First-principles data

monoclinic AsGa4PSb2 (space group Pm) by MACE-MPA-0 (machine-learned potential) -> min. optical phonon freq. at Γ (imag. as negative) 51.64 cm^-1
cubic AuScZn2 (space group Fm-3m), keeping the AuAgZn2 lattice by DFT-r2SCAN -> min. optical phonon freq. at Γ (imag. as negative) 125.5 cm^-1
rhombohedral HfMnO6Ti2 (space group R3) by PET-OMat-S (machine-learned potential) -> min. optical phonon freq. at Γ (imag. as negative) 141.9 cm^-1
tetragonal Co4Ni3W (space group P-4m2) by PET-OMat-S (machine-learned potential) -> min. optical phonon freq. at Γ (imag. as negative) 132.5 cm^-1
hexagonal CK6Se (space group P-6m2) by PET-MAD-S 1.6 (machine-learned potential) -> min. optical phonon freq. at Γ (imag. as negative) 14.58 cm^-1
tetragonal BiGe2LiO6 (space group P4/mmm), external pressure of 3 GPa by DFT-PBE -> min. optical phonon freq. at Γ (imag. as negative) -225.0 cm^-1
CuPt-ordered As2GaIn by DFT-PBE -> min. optical phonon freq. at Γ (imag. as negative) 48.89 cm^-1
CSi2N4 (space group P21/m), +2% uniaxial strain along [010], other dimensions held by MACE-MPA-0 (machine-learned potential) -> min. optical phonon freq. at Γ (imag. as negative) -400.2 cm^-1
tetragonal AlPt6Zn (space group P4/mmm) by MACE-MPA-0 (machine-learned potential) -> min. optical phonon freq. at Γ (imag. as negative) 39.84 cm^-1
2H-Se2W (space group P63/mmc), +3.6% (0001) biaxial strain, out-of-plane dimension fixed by GFN1-xTB (tight binding) -> min. optical phonon freq. at Γ (imag. as negative) 17.68 cm^-1
trigonal AlAs3In3Sb (space group P3m1) by DFT-r2SCAN -> min. optical phonon freq. at Γ (imag. as negative) 33.56 cm^-1
RbScRu2O6 (space group P4/mmm) by SevenNet-l3i5 (machine-learned potential) -> min. optical phonon freq. at Γ (imag. as negative) -255.4 cm^-1